First-principles data

Calculations on ScTiO<sub>3</sub> [R-3] with r²SCAN+U (remark: not an altermagnet) yield a spin polarisation of the current along its most favourable direction of 0.00 %, a largest altermagnetic band splitting of 0.00 eV and an average altermagnetic (AM) splitting of opposite-spin bands of 0.000 eV.
With r2SCAN, we obtain for Gd<sub>3</sub>BiO<sub>3</sub> [C2/m] a net magnetic moment μ of 0.0 μ_B/atom.
Calculations on Ag<sub>2</sub>MnF<sub>6</sub> [P-3] with PBEsol+DMFT at 600 K yield a relative DMFT spectral weight of the magnetic ions at the poorer gap edge (taken as 0 for no gap or a gap set by a wide band) of 0.00 %.
Calculations on ordered Mg<sub>0.5</sub>Cd<sub>0.5</sub>Te<sub>0.25</sub>Se<sub>0.75</sub> [C2] with HSE06 yield a computed electronic band gap of 2.4 eV.
Calculations on TiFePd<sub>6</sub> [P4/mmm] with r2SCAN yield a net magnetic moment μ of 0.6 μ_B/atom.
Calculations on Cu<sub>2</sub>ZnSe<sub>2</sub>S [Cmc2<sub>1</sub>] with r2SCAN yield a formation energy per atom of -0.4 eV per atom.
With HSE06, we obtain for LiNi3AlO5 [Cm] a formation energy per atom of -2.0 eV per atom.
With r2SCAN, we obtain for CdIn<sub>4</sub>Sb<sub>4</sub>S (100) [Imm2] an E<sub>surf</sub> of 0.4 J m-2.
With r2SCAN, we obtain for the (210) surface of TaRhGe [Pnma] an E<sub>surf</sub> of 2.0 J m-2.
With r2SCAN, we obtain for MnFeB [C2/m] a formation energy per atom of -0.2 eV per atom.
With r2SCAN, we obtain for LaThH<sub>4</sub> [P4/mmm] a net magnetic moment μ of 0.0 μ_B/atom.
With r2SCAN, we obtain for ScAsTe [Pnma] a formation energy per atom of -1.1 eV per atom.
Calculations on 6H-strontium manganese trioxide [P6<sub>3</sub>/mmc] with r2SCAN yield a net magnetic moment μ of 0.0 μ_B/atom.
With r²SCAN+rVV10, we obtain for chalcopyrite magnesium silicon arsenide (110) an E<sub>vac</sub> − E<sub>VBM</sub> of 5.5 eV.
Calculations on HgTi<sub>3</sub>N<sub>2</sub> [P6<sub>3</sub>/mmc] with r2SCAN yield a mass density of 8.17 g/cm³, an energy relative to the most stable decomposition products of 17 meV/atom, a cohesive energy E<sub>c</sub> of 5.42 eV per atom and an electronic density of states at the Fermi level N(E<sub>F</sub>) of 0.26 per eV per atom.
With r2SCAN, we obtain for MgTi [Cmme] a volume of 19 Å^3/atom.
With r²SCAN+D4, we obtain for C<sub>2</sub>Te<sub>2</sub>F<sub>6</sub> (011) [P2<sub>1</sub>/c] an E<sub>vac</sub> − E<sub>VBM</sub> of 6.2 eV.
With r2SCAN, we obtain for Ti<sub>7</sub>Sn<sub>3</sub>H<sub>2</sub> [Cmmm] a computed electronic band gap of 0.0 eV.
With HSE06, we obtain for ScSe5 [P-1] a computed smallest valence-to-conduction band separation at the same k-point of 1.80 eV.
Calculations on SrCa2P2 [P-3m1] with diffusion Monte Carlo on cohesion (with LDA's fixed nodes) yield a DMC atomization energy per atom of 3.75 eV per atom.
Calculations on Y4Zr3O12 [P1] (no spin) with r2SCAN yield a computed smallest valence-to-conduction band separation at the same k-point of 4.93 eV.
Calculations on OsGe [P2<sub>1</sub>3] with HSE06 yield a computed electronic band gap of 0.9 eV.
With HSE06, we obtain for Ag<sub>2</sub>InBO<sub>4</sub> [I-4] a bulk modulus calculated with the HSE06 hybrid functional of 127 GPa, a G<sub>HSE06</sub> of 23 GPa and a HSE06 Young's modulus of 64 GPa.
Calculations on the (20-21) surface of Nb4AlC2 [P63/mmc] with PBEsol yield an E<sub>surf</sub> of 2.7 J m-2.